Computed values

When the Na2MgGeO4 (110) surface (Pc, #7) is calculated with r2SCAN (remark: may be polar), the surface energy is 0.94 J m⁻². We ran r²SCAN+rVV10 on the MgHg4S5 (110) surface (I-4, #82) (remark: perhaps lowered by a distortion) and found that its surface energy is 0.43 J m⁻². We ran linear response in r²SCAN on V3S (I-42m, #121) and found that its electron-phonon coupling constant λ is 0.62. We ran r²SCAN+rVV10 on CuPdSbS3 (P212121) and found that its κL along a at 300 K (BTE, r2SCAN) is 2.60 W/(m·K), its b-axis lattice thermal conductivity at 300 K from the Boltzmann transport equation with r2SCAN is 4.12 W/(m·K), its lattice thermal conductivity κL in the c direction at 300 K from the phonon BTE with the r2SCAN functional is 2.59 W/(m·K), its phonon mean-free-path at a normalised accumulated thermal conductivity of 0.5 at 300 K (Peierls–Boltzmann equation, r²SCAN) is 60.0 nm, its direction-averaged phonon thermal conductivity of the isotopically pure crystal at 300 K from the Boltzmann transport equation with r2SCAN is 3.14 W/(m·K) and its four-phonon contribution to the total scattering rate of heat-carrying phonons at 300 K (BTE, r2SCAN) is 9.3 %.